Compound & Symmetry & Functional & Remark & Result \\
\hline
BeAg2GeSe4 & I-4 & PBEsol & without LO-TO splitting & ω$_{max}$(Γ) 476 cm-1 \\
hR24-tungsten triboride & - & HISS+SOC & - & C33 528.1 GPa; C44 306.0 GPa; VRH Poisson's ratio 0.163; v$_L$ (polycrystal) 8.329 km s⁻¹; transverse acoustic velocity v$_T$ in polycrystalline form 5.284 km s⁻¹; θ$_D$ from elastic constants 832.9 K \\
FeGa$_2$ & Fm$\bar{3}$m, no. 225 & PBEsol & not the ground state; doubtful & volume per atom 14.7 Å3/atom \\
Fr$_5$CuO$_2$Po & P4/mmm, no. 123 & r²SCAN & doubtful & directionally averaged hole effective mass (harmonic mean) 2.282 m₀ \\